DFT results

Task: estimate the r2SCAN+rVV10 result for ordered Mg0.5Cd0.5Se in Cm, #8.
Answer: mean Bader charge (Mg) 1.65 e, mean Bader charge (Cd) 0.82 e and mean Bader charge (Se) -1.24 e

Task: estimate the DFT (r2SCAN) result for MoPd2Zn intermetallic in P4/mmm, #123.
Answer: log moment slope with log volume 4.47 and hydrostatic bulk modulus 196 GPa

Task: estimate the DFT (r2SCAN) result for Zr6C2N in P-31m, #162.
Answer: interband ε2 (3 eV) 12 and interband ε2 (5 eV) 8.0

Q: What does hybrid DFT (HSE06) give for sodium magnesium zirconium telluride (Na2MgZrTe4) in P2/m, #10?
A: The computed band gap is 0.67 eV.

Task: estimate the r2SCAN+rVV10 result for C18H9N5 in P-1, #2.
Answer: distance to the next valence band 0.00 eV

Task: estimate the r2SCAN+U result for CuAm2(SO4)2(TeO3)2 in P-1.
Answer: sizes of spin moments (with spin-orbit coupling, Cu) 0.71 μB, sizes of spin moments (with spin-orbit coupling, Am) 5.30 μB and net spin moment (with spin-orbit coupling) 10.69 μB per formula unit

Task: estimate the DFT (r2SCAN) result for Sc2Mg3Pd4 intermetallic in P-3m1, #164.
Answer: states at the Fermi level per eV per atom of its element (Sc 3d) 0.82 and states at the Fermi level per eV per atom of its element (Pd 4d) 0.18

Task: estimate the r2SCAN+U result for sodium copper nickel fluoride (Na2CuNiF6) in P21/c, #14.
Answer: energy above hull 10 meV/atom and density 4.09 g/cm³